Cu(111) without adsorbates, one impact of a neutral 25 eV F atom, at normal incidence, lateral offsets 0.71 Å and 1.90 Å from two Cu atoms at the top, surface at 0 K / RPBE molecular dynamics (remark: not checked against measurements; one trajectory, not a mean) / greatest depth of the F (below the host's highest atom, negative above it): -0.52 Å / greatest recoil energy of any of the slab's atoms: 10.07 eV